DFT results

## Ba2SnPbTi4O12 (space group Amm2)
PBE results
energy of mixing from BaPbTi2O6 and BaSnTi2O6 in the I4mm structure: -2.451 meV/atom